Simulation summary

crystal & symmetry & system & expt. & method & remark & result \\
\hline
monoclinic GeSiO4 & #5 & biaxial ε∥ = -1.6%, (001) plane & - & HSE06@PBE & - & computed bandgap energy 6.46 eV \\
tetragonal SrNb2O6 & #123 & biaxial ε∥ = +1.5%, (001) plane & - & DFT-PBEsol & - & energy difference ΔE with respect to the unstrained lattice 7.239 meV/atom; average in-plane stress (tensile positive) 5.878 GPa \\
trigonal TaSbCl & #156 & at p = 8 GPa & - & DFT-r2SCAN & - & electronic DOS in a window of about ±0.2 eV centered on the Fermi energy 0.407 states/eV per atom; avg. Fermi velocity vF 5.832 10⁵ m/s \\
tetragonal HfSe2 & #122 & - & - & RPBE & doubtful & me* 1.17 m_e \\
trigonal Hf2GeO6 & #164 & - & - & SevenNet-l3i5 (machine-learned potential) & - & formation enthalpy -2.62 eV per atom \\
monoclinic Hf5NbN6 & #12 & - & - & PET-OMat-S (machine-learned potential) & without LO-TO splitting & maximum zone-center phonon frequency (no LO-TO splitting) 545 1/cm \\
2H-SiC & #186 & wurtzite starting geometry & SiC (phase not stated): shear modulus = 192 GPa, Young's modulus = 420 GPa (ceramic) & DFT-PBE & - & G_VRH 182.9 GPa; isotropic Young's modulus in the Voigt–Reuss–Hill (VRH) scheme 427.2 GPa; single-crystal elastic constant C11 491.5 GPa; single-crystal elastic constant C12 103.1 GPa; single-crystal elastic constant C13 52.21 GPa \\
MgZnHfSiO6 & R3 & - & - & MACE-MPA-0 (machine-learned potential) & - & lowest ω_opt(Γ) (< 0 if imaginary) 130.1 1/cm \\
elpasolite Cs2NaScCl6 & - & - & - & DFT-PBEsol & - & Poisson's ratio (Hill) 0.262; longitudinal sound speed in the polycrystalline material 3.525 km/s; speed of sound (shear waves, polycrystal) 2.003 km/s; ΘD (elastic) 217.9 K \\
ScAlN2 & P4/mmm & - & - & DFT-PBEsol & - & computed bandgap energy 0.60 eV \\
trigonal HfSi4C5 & #156 & - & - & DFT (LDA) & - & computed minimum direct band gap 1.287 eV \\
rhombohedral Fe2Co & #155 & biaxial ε∥ = -2.25%, (0001) plane & - & MEAM (force field) & - & energy difference ΔE with respect to the unstrained lattice 13.82 meV/atom; average in-plane stress (tensile positive) -9.034 GPa \\